rev-vdW-DF2 gives Hf(N(CH3)2)2 adsorbed on Hf/N-terminated HfN(100) (remark: the program warned about an electronic state) a shortest bond from adsorbate Hf to surface N of 2.06 Å, a shortest bond from adsorbate Hf to surface Hf of 3.09 Å, a shortest bond from adsorbate N to surface Hf of 2.38 Å, a Hf-N bond length within the adsorbate of 2.22 Å and a C-N bond length within the adsorbate of 1.47 Å. r²SCAN+rVV10 gives HfF4 on the TiN(111) surface passivated by a complete layer of NH where the next N layer would be (associative (non-dissociative) adsorption at 1.08 nm⁻²) (remark: an idealized termination) a shortest bond from adsorbate Hf to surface N of 2.35 Å, a shortest bond from adsorbate Hf to surface H of 2.35 Å, a shortest hydrogen bond (N-H···F, from the surface's H to the acceptor) of 1.85 Å and a largest change in Hf-F bond length on adsorption of 0.098 Å.